Zr3O2 (space group R-3c) by r²SCAN => ΔE_f -2.3 eV/atom
FeTaO4 (space group I41md) by r²SCAN => ΔE_f -2.5 eV/atom
orthorhombic Sc5Ga2Te2 (space group Cmce, orthorhombic) by r²SCAN => ΔE_f -1.0 eV/atom
cubic Y32N31 (space group Pm-3m, cubic), no spin by r²SCAN => ΔE_f -1.9 eV/atom
cubic Mg6TiO8 (space group Fm-3m, cubic) by r2SCAN+rVV10 => ΔE_f -3.1 eV/atom
tetragonal Sr15CdSn16O48 (space group I-42m, tetragonal) by HSE => ΔE_f -2.2 eV/atom
tetragonal Ca5Ge3 (space group I4/mcm, tetragonal) by r²SCAN => ΔE_f -0.7 eV/atom
monoclinic Rh9Te16 (space group P2/m, monoclinic) by r2SCAN+rVV10 => ΔE_f -0.4 eV/atom
SrPt3Al2 (space group P6/mmm) by GGA-PBEsol => ΔE_f -1.0 eV/atom
tetragonal CuHg2GaSe4 (space group I-4, tetragonal) by r2SCAN+rVV10 => ΔE_f -0.4 eV/atom
hexagonal CdThMo3O12 (space group P63/m, hexagonal) by r²SCAN => ΔE_f -2.4 eV/atom
NbSi31 (space group Cm) by r²SCAN => ΔE_f 0.1 eV/atom
BaIrF6 (space group R-3) by r²SCAN => ΔE_f -2.7 eV/atom
orthorhombic lanthanum indate (space group Pnma, orthorhombic) by r2SCAN+rVV10 => ΔE_f -2.9 eV/atom
tetragonal La4AsS3 (space group I4/mmm, tetragonal) by r2SCAN+rVV10 => ΔE_f -2.3 eV/atom
monoclinic rubidium lanthanum tungstate (RbLaW2O8) (space group C2/m, monoclinic) by r²SCAN => ΔE_f -2.8 eV/atom